clean (111) surface of platinum, reaction Ru(dmpd)2 → C14H21Ru* + H* (by C-H scission; Ru(dmpd)2 = bis(2,4-dimethylpentadienyl)ruthenium), 1.07 nm² cell
functional: r2SCAN+rVV10
remark: its electronic state is in doubt
C–H separation at the saddle point for the bond that breaks: 1.52 Å
lower limit of the transition-state imaginary frequency: 765 cm^-1
zero-point energy correction to the transition-state energy relative to the separated reactants: -0.22 eV

bare Si0.5Ge0.5(100), with buckled dimers (p(2×2)), reaction Si3H8 → SiH(SiH3)2* + H*, 1.22 nm² cell
functional: optB88-vdW//r2SCAN+rVV10
remark: not checked against measurements; one random arrangement of the alloy
energy change of reaction from isolated reactants to adsorbed products: -2.20 eV